DFT results

Formula; Symmetry; Case; Method; Remark; Formation energy [eV]
Li2CuAs; P-3m1; neutral Li vacancy (site 2 of 2), 32-atom cell, from the pure elements; HSE06 hybrid DFT; doubtful: it includes the strain energy of another functional's geometry; 1.02